| Crystal | Symmetry | System | Theory | Remark | Formation energy [eV] |
|---|---|---|---|---|---|
| monoclinic Pt₅Ge | #12 | neutral Pt vacancy (next to 3 Ge and 10 Pt), 36-atom cell, Pt-rich | GGA-PBEsol | - | 0.69 |
| hexagonal Zr₆FeGa₂ | #189 | neutral Ga vacancy, 27-atom cell, from the pure elements | HSE | doubtful: it includes the strain energy of another functional's geometry | 3.25 |
| Ca2Pt3Cu | R-3m | neutral Pt-on-Cu antisite, 24-atom cell, from the pure elements | r²SCAN | - | -0.62 |
| cubic V₃Mo | #225 | neutral vanadium vacancy (next to 8 V), 32-atom cell, V-rich | PET-OMAD-S (machine-learned potential) | - | 2.57 |
| orthorhombic Nb₂MoVS₈ | #25 | neutral Mo on the Nb site (site 1 of 2), 24-atom cell, from the pure elements | r²SCAN | doubtful: it includes the strain energy of another functional's geometry | 0.60 |
| cubic double perovskite strontium gallium tantalate | - | neutral O vacancy, 40-atom cell, from the pure elements | vdW-DF2 | doubtful: it includes the strain energy of another functional's geometry | 5.19 |
| trigonal Rb₃NaBe₂F₈ | #164 | neutral Rb vacancy (12-fold site), 28-atom cell, from the pure elements | r2SCAN+D4 | - | 7.48 |
| BeGaAlTe4 | I-4 | neutral Te vacancy, 35-atom cell, from the pure elements | LDA | doubtful: it includes the strain energy of another functional's geometry | 2.61 |
| orthorhombic SnSi₅ | #36 | neutral Si vacancy (site 3 of 5), 36-atom cell, Sn-rich | HSE | doubtful: it includes the strain energy of another functional's geometry | 3.83 |
| rhombohedral Hf₄VC₅ | #166 | neutral Hf vacancy (site 1 of 2), 30-atom cell, from the pure elements | r²SCAN | - | 9.64 |
| tetragonal ordered NbW₀.₅Mo₀.₅ | #123 | neutral interstitial C, 32-atom cell, from the pure elements | r2SCAN+SOC | doubtful: it includes the strain energy of another functional's geometry | 0.04 |
| monoclinic Pb₇S₃Se₄ | #12 | neutral Se on the S site (site 2 of 2), 42-atom cell, from the pure elements | r²SCAN | - | 0.03 |
| UB2 | P6/mmm | neutral C interstitial, 36-atom cell, U-rich | r2SCAN+D4 | doubtful: it includes the strain energy of another functional's geometry | 3.14 |
| HfNbMo2N4 | P3m1 | neutral Nb vacancy, 32-atom cell, from the pure elements | GGA-PBEsol | - | 1.77 |
| tetragonal Ba₂GaBi₅ | #107 | neutral interstitial N, 32-atom cell, from the pure elements | r²SCAN | doubtful: it includes the strain energy of another functional's geometry | 1.12 |
| orthorhombic ordered W₀.₂₅Mo₀.₇₅C | #31 | neutral Mo vacancy (site 3 of 3), 32-atom cell, from the pure elements | rev-vdW-DF2 | doubtful: it includes the strain energy of another functional's geometry | 6.08 |